Computed values

GGA-PBEsol predicts that Hf0.25Zr0.75O2, polar orthorhombic Pca21 structure, O sublattice 3.12% vacant with no charge compensation (zero stress, one Zr24Hf8O62 SQS supercell, coherent switching, oxygen moving across the cation planes, Pbcm pathway) (remark: not checked against measurements) has an activation barrier for ferroelectric switching of 122.9 meV per formula unit, an energy of the switched state referenced to the as-built state, dopants staying on the same sites of 3.3 meV per formula unit and a c-axis spontaneous polarization, half the polarization change on switching of 64.6 μC/cm2.
HSE06 on r²SCAN+rVV10 geometries gives polar orthorhombic (Pca21) Hf0.5Zr0.5O2 with Pb on 3.12% of the cation sites and compensating vacancies on 1.56% of the O sites (stress-free, one quasi-random Zr16Hf15PbO63 cell, uniform polarization reversal with oxygen crossing the cation planes, through Pbcm) (remark: not checked against measurements) an activation barrier for ferroelectric switching of 172.5 meV per formula unit.
HSE06 on r²SCAN+rVV10 geometries predicts that wurtzite Al0.83Sc0.17N with La on 4.17% of the cation sites (stress-free, one quasi-random Al38Sc8La2N48 cell, uniform polarization reversal through the layered hexagonal structure) (remark: not checked against measurements) has an activation barrier for ferroelectric switching of 200.7 meV per formula unit.
HSE06 on r²SCAN+rVV10 geometries gives polar orthorhombic (Pca21) HfO2 with La on 12.5% of the cation sites and F on 6.25% of the anion sites (stress-free, one quasi-random Hf28La4O60F4 cell, uniform polarization reversal with oxygen crossing the cation planes, through Pbcm) (remark: not checked against measurements) an activation barrier for ferroelectric switching of 173.8 meV per formula unit.
r²SCAN+rVV10 predicts that wurtzite Al0.67Sc0.33N with La on 8.33% of the cation sites ((0001) film at -1% biaxial strain, one quasi-random Al28Sc16La4N48 cell, lowest unconstrained path found for polarization reversal in 48 formula units) (remark: not checked against measurements) has an activation barrier for ferroelectric switching of 61.5 meV per formula unit.
r²SCAN+rVV10 gives Si-doped polar orthorhombic (Pca2_1) ZrO2 with Si on 3.12% of the cation sites and uncompensated vacancies on 3.12% of the O sites (zero stress, single Zr31SiO62 SQS cell, homogeneous polarization switching with polar and spacer layers interchanged) (remark: not checked against measurements) an activation barrier for ferroelectric switching of 43.6 meV per formula unit, an energy of the switched state referenced to the as-built state, dopants staying on the same sites of 39.1 meV per formula unit and a c-axis spontaneous polarization, half the polarization change on switching of 48.2 μC/cm2.
GGA-PBEsol predicts that wurtzite AlN with Lu on 8.33% of the cation sites ((0001) film at -1% biaxial strain, one quasi-random Al44Lu4N48 cell, lowest unconstrained path found for polarization reversal in 48 formula units) (remark: not checked against measurements) has an activation barrier for ferroelectric switching of 79.7 meV per formula unit.
DFT-LDA gives wurtzite AlN with Zn on 6.25% of the cation sites and W on 2.08% of the cation sites (stress-free, one quasi-random Al44Zn3WN48 cell, uniform polarization reversal through the layered hexagonal structure) (remark: not checked against measurements) an activation barrier for ferroelectric switching of 175.1 meV per formula unit, an energy of the switched state referenced to the as-built state, dopants staying on the same sites of -5.3 meV per formula unit and a c-axis spontaneous polarization, half the polarization change on switching of 134.2 μC/cm2.
DFT-LDA gives polar orthorhombic (Pca21) HfO2 with Al on 3.12% of the cation sites and F on 1.56% of the anion sites (zero stress, single Hf31AlO63F SQS cell, homogeneous polarization switching with polar and spacer layers interchanged) (remark: not checked against measurements) an activation barrier for ferroelectric switching of 117.5 meV per formula unit, an energy of the switched state referenced to the as-built state, dopants staying on the same sites of 15.5 meV per formula unit and a c-axis spontaneous polarization, half the polarization change on switching of 53.5 μC/cm2.
HSE06 on r²SCAN+rVV10 geometries predicts that wurtzite Al0.67Sc0.33N doped with 16.7% B on the cation sites (uniform switching path through layered-hexagonal, (0001) film, ε_biax = 0%, one quasirandom Al24Sc16B8N48 cell) (remark: not checked against measurements) has an activation barrier for ferroelectric switching of 233.2 meV per formula unit.
r²SCAN+rVV10 predicts that polar o-Hf0.5Zr0.5O2 with 12.5% of the cations replaced by Ce (zero stress, single Hf14Zr14Ce4O64 SQS cell, homogeneous polarization switching with polar and spacer layers interchanged) (remark: not checked against measurements; the band's highest image may be no saddle; another path to the same state is lower) has an activation barrier for ferroelectric switching of 87.6 meV per formula unit.
r2SCAN meta-GGA predicts that wurtzite GaN with Lu on 50% of the cation sites (stress-free, one quasi-random Ga24Lu24N48 cell, uniform polarization reversal through the layered hexagonal structure) (remark: not checked against measurements) has an activation barrier for ferroelectric switching of 138.6 meV per formula unit, an energy of the switched state referenced to the as-built state, dopants staying on the same sites of 4.6 meV per formula unit and a c-axis spontaneous polarization, half the polarization change on switching of 96.2 μC/cm2.